Computed values

- K2Te3 (potassium telluride) (space group No. 62), Sb(Te), 4c site (0.38, 0.25, 0.19): r2SCAN+rVV10 with HSE06 band edges (remark: further charges may be stable) unpaired electrons (charge 0) 1, unpaired electrons (charge -1) 0.00
- Cd(CH4N2S)2(SCN)2·2H2O (space group No. 2), F(O): HSE transition level above valence band (+1/-1) 2.53 eV, transition level below conduction band (+1/-1) 2.20 eV
- MnN (manganese nitride) (space group No. 216), (100) surface, terminated by half a plane of N over Mn, pattern: 2 of 2 that end so: r²SCAN mean surface energy 2.04 J/m², mean tensile surface stress averaged over directions -0.9 N/m
- 2H-MoS2 (space group No. 194), Ta(Mo), defect formation energy minimized over growth conditions: r2SCAN+rVV10 with HSE06 band edges (remark: The perfect crystal gains by a distortion that a defect or a carrier set off in another calculation, so it is probably unstable at 0 K, and these numbers are for the undistorted form) formation energy with Fermi level at valence band top (charge 0) 0.24 eV, formation energy with Fermi level at valence band top (charge -1) 0.33 eV
- quartz-type GeO2, P(Ge): r²SCAN (remark: the host may rearrange around P_Ge(-1)) transition level above valence band (+1/-1) 4.36 eV
- Ge2ON2 (space group Cmc21), interstitial O: r2SCAN with HSE06 band edges (remark: further charges may be stable) transition level above valence band (0/-2) 2.69 eV, transition level below conduction band (0/-2) 1.74 eV
- Ca4As3 (calcium arsenide) (space group No. 55), Ge(As), defect at 4f (0, 0.5, 0.12), synthesis conditions under which it forms most readily: r2SCAN+rVV10 with HSE06 band edges (remark: further charges may be stable) formation energy with Fermi level at valence band top (charge 0) 0.44 eV, formation energy with Fermi level at valence band top (charge -1) 0.58 eV
- Y2Te3 (yttrium telluride) (space group No. 166), Y(i): r2SCAN+rVV10 with HSE06 band edges (remark: further charges may be stable) unpaired electrons (charge +3) 0.00, unpaired electrons (charge +2) 1, unpaired electrons (charge +1) 0.00
- AgTeF5 (space group No. 62): r2SCAN+rVV10 layer thickness between outermost nuclei 6.36 Å, layer spacing in the crystal 8.13 Å, shortest contact between layers 2.84 Å
- Cs2CoO3 (cesium cobalt oxide) (space group No. 64), (021) surface, terminated by Cs over O (out of CoO), Cs, O, Co (out of CoO), O and 2 O: r2SCAN+U filled surface states above valence top 0.15 eV, tensile surface stress averaged over directions 0.4 N/m
- c-In2O3, C(O)-Ga(In) associate: HSE (remark: C_O–Ga_In(+6) may not be converged; C_O(+6) may not be converged) binding energy (positive if they attract) (Fermi level at the host's own trapped hole's level) 1.43 eV, binding energy (positive if they attract) (Fermi level at mid-gap) 1.56 eV
- MgHfO3 (space group R3c), (11-20) surface, ending in O over 2 O, from the bulk band edges: r²SCAN electron affinity 1.74 eV
- AgBS2 (space group No. 15), (010) surface, terminated by 2 S over Ag, from the bulk band edges: HSE electron affinity 3.54 eV
- intermetallic Y5In2Bi2 (space group No. 64), dilute solid solution of manganese: r2SCAN+rVV10 (remark: it replaces In) heat of solution at saturation 0.48 eV, change of volume -6.1 Å³ per solute atom, solute moment -3.9 μB
- BaBi2B4O10 (space group No. 14), Pr(Bi), Wyckoff 4e, fractional coordinates (0.48, 0.18, 0.62), defect formation energy minimized over allowed chemical potentials: r2SCAN with HSE06 band edges (remark: further charges may be stable) formation energy with Fermi level at valence band top (charge +2) 0.15 eV, formation energy with Fermi level at valence band top (charge +1) -0.35 eV, formation energy with Fermi level at valence band top (charge 0) 0.47 eV
- ordered In0.5Ga0.5N (space group No. 122), N(In): r2SCAN with HSE06 band edges zero phonon line (electron capture at charge +2) 0.96 eV, relaxation energy (electron capture at charge +2) 1.18 eV, mean phonon energy (electron capture at charge +2) 36 meV, lower bound on the Huang Rhys factor (electron capture at charge +2) 32.7, classical barrier to nonradiative capture (electron capture at charge +2) 0.01 eV